First-principles data

formula	system	method	remark	result
alpha-cristobalite SiO<sub>2</sub> (101) surface, single silanol coverage 4.9 /nm²	reaction O-Cu(acac)* + HCOOH → O-Cu(O2CH)* + Hacac (co-reactant's ligand exchange; following O-H* + Cu(acac)2 → O-Cu(acac)* + Hacac; the grafted Cu is bonded to one O of the surface), periodic surface cell, 1.63 nm²	r2SCAN+rVV10	not checked against measurements	adsorption energy before reaction (negative if bound) -1.11 eV; reaction energy (from the separated reactants to the separated products) 1.00 eV; reaction energy (from the separated reactants to the separated products, at the best site found) 0.52 eV; reaction energy (from the separated reactants to the adsorbed products, before desorption) -0.18 eV; desorption energy of the gaseous product 1.18 eV
Ge(100)-(2×1), with one H on each dimer atom	reaction Ge-H* + AlCl3 → Ge-Cl* + AlHCl2 (ligand's swap with surface hydrogen), 1.28 nm² cell	ωB97M-V//r2SCAN+rVV10	not checked against measurements	adsorption energy before reaction (negative if bound) -0.91 eV; reaction energy (from the separated reactants to the separated products) 0.72 eV; reaction energy (from the separated reactants to the adsorbed products, before desorption) -0.43 eV; desorption energy of the gaseous product 1.15 eV